Simulation summary

We ran rev-vdW-DF2 on W2Mo2STe7 in Pm (-1% uniaxial strain along [100]) and found that its hole mass (harmonic mean over directions) is 2.444 m_e, its energy relative to the unstrained cell is 1.050 meV/atom and its uniaxial stress, positive in tension is -1.318 GPa.